Calculated properties

With r2SCAN molecular dynamics, we obtain for the selenium recoil atom in tungsten diselenide (2H polytype, bonded to 3 W, 150-atom cell at 0 K, at r2SCAN+rVV10's lattice, kicked along [0.8 -1 0.2 -0.14], 60° from pointing at a bonded neighbour, on a line that passes 1.5 Å from the Se atom 3.0 Å ahead, one trajectory after a recoil of 15.7 eV) (remark: may be off, as a trajectory didn't conserve energy well) an excess potential energy over the defect-free crystal at t = 62.92 fs of 9.02 eV, an excess potential energy over the defect-free crystal at t = 91.9 fs of 11.97 eV, an excess potential energy over the defect-free crystal at t = 141.38 fs of 11.52 eV, an excess potential energy over the defect-free crystal at t = 209.96 fs of 10.53 eV, an excess potential energy over the defect-free crystal at t = 314.96 fs of 11.01 eV and an excess potential energy over the defect-free crystal at t = 464.96 fs of 10.15 eV.
With RPBE+D4, we obtain for diffusion of the Si vacancy along the coincidence interface of tetragonal MoSi2(110) with two sheets of graphene (matched at 4:13 surface cells, rotated by 13.9°, graphene strained by 2.1% and 1.8%) (remark: the same calculation in r2SCAN missed its lab check; an idealized interface) a defect segregation energy, E$_{seg}$, from the MoSi$_{2}$ bulk to the boundary (negative for attraction) of -1.70 eV.
Calculations on the rupture of the Si–N linkage upon H$_{2}$PO$_{4}$⁻ attack on Si(NHSiH$_{3}$)(NH$_{2}$)$_{2}$–NH$_{2}$ (a molecular model of silicon nitride) in aqueous media (3 further explicit waters, etchant at 1 mol/L, associative path) with ωB97M-V/SMD//B3LYP-D4 (remark: this method missed its lab check; ωB97M-V's Si-N barriers are far below those from measured etch rates) yield a Gibbs free energy barrier at 25 °C (largest rise from the reactants or any preceding minimum) of 29.0 kJ mol⁻¹, a decadic logarithm of the Eyring–Polanyi rate per bond in s⁻¹ at 25 °C with etchant at 1 mol dm⁻³ of 7.7 and a log_10 of the per-bond second-order Eyring rate constant (M⁻¹ s⁻¹) at 25 °C in the dilute limit of 7.7.
Calculations on Be on Ga's site next to S on N's site in wurtzite GaN (P63mc) (charge 0, atom: Ga with 3 N at 1.91 to 1.92 Å and 1 S at 2.24 Å, 2.2 Å from the defect) with HSE06 ΔSCF on r2SCAN geometries (remark: such values missed their lab check, which had only other elements) yield a Ga 2p core-level shift relative to the perfect crystal of 0.29 eV.
Calculations on water-induced Si–O bond scission in aqueous Si(OH)$_{2}$F-OSi(OH)$_{3}$ (a molecular model of SiO$_{2}$) (2 further explicit waters, in pure water, associative path) with PBE0-D3(BJ)/SMD//B3LYP-D4 (remark: this method missed its lab check) yield a Gibbs free energy of the reactant complex relative to the separated reactants at 25 °C of -4.3 kJ mol⁻¹, a ΔG$_{TS1}$ relative to the sum of the isolated reactants (Si–O bond making, T = 25 °C) of 31.2 kJ mol⁻¹, a relative free energy ΔG of the adduct IM1 at 25 °C (separated reactants taken as zero) of 29.4 kJ mol⁻¹, a G(INT2, adduct) − G(separated reactants) at 25 °C of 54.5 kJ mol⁻¹, a G(INT3, adduct) − G(separated reactants) at 25 °C of 48.6 kJ mol⁻¹ and a free energy of the Si–O bond-breaking transition state TS4 relative to the isolated reactants at 25 °C of 50.1 kJ mol⁻¹.
Calculations on substitutional Sb at a top-layer Sc site of the Sc-terminated ScSi(010) surface (axes c < a < b, Sb relaxes off the site) with BEEF-vdW on rescaled rev-vdW-DF2 geometries (remark: the same calculation in rev-vdW-DF2 missed its lab check on pure metals; metastable, as the impurity lies lower away from the site) yield an E$_{subst}$ for Sb replacing Sc, with μ(Sb) = E(SbH$_{3}$, gas) − (3/2)E(H$_{2}$, gas) and μ(Sc) = E(solid Sc) per atom of 0.60 eV and a segregation energy relative to the equivalent site 4.8 Å below the surface (negative if this site is favored) of -1.37 eV.
Calculations on a Cu atom (in CuH3N2; bonded to N, and to O of the surface) of the adsorbed product of the step O-Cu(hfac)* + N2H4 → O-Cu(NHNH2)* + Hhfac (earlier: Cu(hfac)2 binds at O-H and loses hfac as Hhfac) on α-cristobalite SiO2(101) with 4.9 single silanols per nm² (coverage 0.61 per nm²) with r2SCAN on r2SCAN+rVV10 geometries (remark: the product may have lower forms) yield a net Bader charge of the copper atom in the ground state of 0.63 e, a final-state partial charge on Cu from Bader analysis, including the charge of the core hole of 1.30 e, a ground-state spin moment on the copper atom of 0.12 Bohr magnetons, a local spin moment m$_{s}$(Cu) with the core hole present of 0.02 Bohr magnetons and a Bader electrons gained by the adsorbate upon core-hole creation (overestimates the charge transfer) of 0.16.
Calculations on (CH3)2NNH2 adsorbed on Ru(0001) precovered with 1.3 dmpd per nm² (1.59 nm² cell, dmpd: 2,4-dimethylpentadienyl) with r2SCAN+rVV10//rev-vdW-DF2 (remark: the same calculation in rev-vdW-DF2 missed its lab check on clean surfaces; the clean surface's cell may differ in width) yield a change in adsorbate binding energy from the clean surface (positive = weakened, negative = strengthened) of 0.37 eV.
With optB88-vdW//rev-vdW-DF2, we obtain for an adlayer of atomic O on Al-terminated D023-ZrAl3(110) (1.47 nm² cell) (remark: not checked against measurements; lies above a mixture of thinner and denser layers in rev-vdW-DF2) an E$_{f}$ per adsorbate at 4.1 nm⁻² (average, referenced to O$_{2}$(g)) of -4.46 eV and an E$_{f}$ per adsorbate at 6.1 nm⁻² (average, referenced to O$_{2}$(g)) of -4.45 eV.
Calculations on perovskite SrHfO$_{3}$ with 1 Hf replaced by Ce in a supercell of 8 formula units (stress-free, space group P-1) with r2SCAN+rVV10 (remark: not checked against measurements) yield an effective number of nearest neighbors around Hf of 6, a maximum displacement of hafnium atoms from their ideal sites of 0.00 Å, an average bond length at the Ce sites of 2.205 Å, a smallest nearest-neighbor distance around Ce of 2.204 Å, an effective number of nearest neighbors around Ce of 6 and a maximum displacement of cerium atoms from their ideal sites of 0.00 Å.
With r2SCAN with HSE06 band edges, we obtain for the F interstitial in ordered In$_{0.25}$Al$_{0.75}$P (P-43m) (an ordered alloy) (remark: a lower state may be missing) a most positive stable charge state of 1 e and a lower limit of the stable charge states of -1 e.
Calculations on a Zn atom (bonded to 4 O; 3.25 Å from the defect) at interstitial H (charge +1; as a hydroxyl; nearest metals Zn at 2.4 Å, In at 2.5 Å, Zn at 2.5 Å, In at 2.6 Å and Zn at 2.7 Å) in amorphous oxide with a metal composition of In:Ga:Zn = 1:1:4 with HSE06 on r2SCAN geometries (remark: such values missed their lab check; a learned potential made the glass; includes a lasting rearrangement of the glass) yield a ⁶⁷Zn C_Q of 36.7 MHz.